Neutral v_N in Hf₇N₈ (space group P1̄) (nitrogen chemical potential at its upper limit) was studied in DFT (r2SCAN), where its formation energy equals 4.03 eV.

The (010) surface of BiAlSe3 (space group Ama2) was studied in r²SCAN+D4, where its surface energy equals 0.08 J/m2.

CdS₂O₆F₂ (cadmium fluorosulfate) (space group P3̄) was studied in r²SCAN+rVV10, where its shear modulus equals 11 GPa and its Young's modulus equals 28 GPa.

Within DFT (r2SCAN), KNaMg₂Si₄O₁₀F₂ (space group C2) is found to have a net magnetic moment of 0.00 μB/atom.